Calculated properties

| Compound | Space group | System | Theory | Remark | Result |
|---|---|---|---|---|---|
| SnGeSi₄N₈ | #6 | - | TPSS | doubtful: it includes the strain energy of another functional's geometry | E_mix (ref. GeSi₂N₄ and SnSi₂N₄, both P21/m) 20.59 meV per atom |
| In5Bi | R32 | - | HISS | - | density of electronic states g(E) within roughly 0.4 eV on either side of the Fermi level 0.394 states/eV per atom |
| rubidium thallium tantalum selenide (RbTl₂TaSe₄) | #121 | - | PBEsol | - | calculated VBM–CBM gap 2.09 eV |
| c-hafnium(IV) nitride | - | point defect Y_Hf, substituted fraction x = 1/12 | HSE06 | - | calculated occupied-unoccupied gap 0.000 eV |
| Ru₂LaGeN | #63 | (100) slab, film thickness 7.9 Å | rev-vdW-DF2 | - | density of electronic states g(E) within roughly 0.2 eV on either side of the Fermi level 0.751 states/eV per atom |
| PbSeO4 | P21/c | (001) surface, 10.5 Å film | mBEEF | - | ionisation energy 8.09 eV |
| scandium nickel silicide (Sc₂Ni₂Si) | #71 | (100) slab, film thickness 3.9 Å | PBEsol | - | calculated VBM–CBM gap 0.00 eV |
| strontium copper oxide (SrCu₇O₁₂) | #204 | point defect Fe_Cu (4-fold site), substituted fraction x = 1/14 | PBEsol | - | substitutional energy -2.27 eV |